| Formula | Space group | Method | Result |
|---|---|---|---|
| double perovskite Ba2MnMoO6 | Fm-3m | DFT (r2SCAN) | calculated band gap 0.87 eV |
| YHfO3F | Fd-3m | r2SCANh | volume per atom 11.8 Å³ per atom |
| Li2CoTiO4 | P2/m | r2SCAN+U | total magnetic moment per atom 0.00 μ_B/atom |
| CsTiF4 | Imma | DFT (r2SCAN) | total magnetic moment per atom 0.00 μ_B/atom |
| LiZnSbO4 | Imma | hybrid DFT (HSE06) | calculated band gap 3.39 eV |
| Li2PdO2 | Immm | r2SCANh | formation energy -1.52 eV per atom |
| K4BaTe3 | I4/mcm | DFT (PBE) | theoretical density 3.42 g/cm^3; signed distance to the hull of all other phases (positive above) 95 meV per atom; atomization energy per atom 2.71 eV per atom |
| cubic spinel CdCr2O4 | - | DFT (PBE) | largest atom-resolved magnetic moment 2.38 μB; saturation magnetization 0.00 T; energy gain of the FM state over the most stable alternative spin configuration -14 meV per magnetic atom |